Calculated properties

[r2SCAN+rVV10] KCePuS4 [Imma]: zz component of the K electric-field-gradient tensor in its principal axis system = -0.22 ×10²¹ V/m², EFG asymmetry parameter η at the K site = 0.16, magnitude of CQ(K) = 0.325 MHz, max. NQR freq. (K) = 0.163 MHz
[r2SCAN meta-GGA] CaMn4Se8 [R-3m]: zz component of the Ca electric-field-gradient tensor in its principal axis system = -2.37 ×10²¹ V/m², EFG asymmetry parameter η at the Ca site = 0.00, magnitude of CQ(Ca) = 2.33 MHz, max. NQR freq. (Ca) = 0.500 MHz